LC-ωPBE-D3(BJ)/SMD//B3LYP-D4 gives the aqueous cleavage of the Si-Si bond of SiF-Si across the dimer of a nine-atom cage cut from Si(100) and capped with H (a cluster model of silicon) by F⁻ (microsolvated by 3 extra waters, 1 mol/L etchant, associative route) (remark: this method missed its lab check; no saddle was found, so a constrained structure stands in for it) a ΔG(separated reactants → TS2) for Si–Si bond cleavage at 25 °C of 57.5 kJ/mol and a G(TS3, Si-O forming) − G(separated reactants) at 25 °C of 58.7 kJ/mol.